DFT results

Calculations on Ge₃Si₁₃ [P1] with HSE06 + SOC yield an undoped Seebeck coefficient at 600 K of -92 uV/K and an undoped Seebeck coefficient at 900 K of -38 uV/K.